Simulation summary

When β-tellurium dioxide (evaluated at temperature T = 300 K) is calculated with r2SCAN+rVV10, the median speed (heat carriers along the best direction) is 1.9 km/s and the median lifetime (heat carriers along the best direction) is 12 ps.